Simulation summary

According to r²SCAN on r²SCAN+rVV10 geometries, one H2O molecule in amorphous La2Si2O7 (remark: not checked against measurements; a learned potential made the glass; for the intact gas, which may also react with the glass; in some cells what the saddle joins is unconfirmed, or the barrier is only a lower bound for its path, or a lower path may be missing, or counted from a lower form of the glass, or a lower site may be missing, or the energy may include a settling of the glass) has an activation energy for diffusion, from the most stable site to the top of the easiest path through the glass (median of 5 cells) of 1.84 eV.

At the rev-vdW-DF2 on r²SCAN+rVV10 geometries level, one CO2 molecule in borosilicate glass (BSG) with 4 B atoms per 15 Si atoms (Si30B8O72 cell) (at one cell's bottleneck, in a ring of 8 Si, 2 B and 10 O atoms, centred 1.78 Å from the nearest atom of the undisturbed glass, closest contact C to O 2.39 Å) (remark: not checked against measurements; the glass is a bond-switching model; a lower site may be missing) shows a diffusion activation energy ED (maximum along the most favourable pathway through the glass, measured from the most stable site) of 1.55 eV.

At the r²SCAN on r²SCAN+rVV10 geometries level, one Kr atom in a-Al2SiO5 (at one cell's bottleneck, in a ring of 5 Al, 1 Si and 6 O atoms, centred 1.09 Å from the nearest atom of the undisturbed glass, closest contact Kr to Al 2.42 Å) (remark: not checked against measurements; a learned potential made the glass; bonds of the glass change; counted from a lower form of the glass) shows a diffusion activation energy ED (maximum along the most favourable pathway through the glass, measured from the most stable site) of 4.11 eV.

According to rev-vdW-DF2 on r²SCAN+rVV10 geometries, one CH4 molecule in hydrogenated a-SiCN containing 21 atom % H (Si46N32C26H28 supercell) (at one cell's bottleneck, in a ring of 10 Si, 6 C and 4 N atoms, centred 1.82 Å from the nearest atom of the undisturbed glass, closest contact H to H 1.73 Å) (remark: not checked against measurements; the glass is a bond-switching model; for the intact gas, which may also react with the glass; counted from a lower form of the glass) has a diffusion activation energy ED (maximum along the most favourable pathway through the glass, measured from the most stable site) of 1.39 eV.

According to PBE0-D3(BJ) on r²SCAN+rVV10 geometries, one Ar atom in a-Ta3N5 (at one cell's bottleneck, in a ring of 5 Ta and 5 N atoms, centred 1.78 Å from the nearest atom of the undisturbed glass, closest contact Ar to N 2.44 Å) (remark: not checked against measurements; a learned potential made the glass; bonds of the glass change; a lower path may be missing; counted from a lower form of the glass) has a diffusion activation energy ED (maximum along the most favourable pathway through the glass, measured from the most stable site) of 4.12 eV.

At the r²SCAN on r²SCAN+rVV10 geometries level, one Ne atom in a-GeS2 (at one cell's bottleneck, in a ring of 9 Ge and 8 S atoms, centred 2.4 Å from the nearest atom of the undisturbed glass, closest contact Ne to S 2.84 Å) (remark: not checked against measurements; a learned potential made the glass; a lower site may be missing; the top is approximate, as no saddle converged) shows a diffusion activation energy ED (maximum along the most favourable pathway through the glass, measured from the most stable site) of 0.38 eV.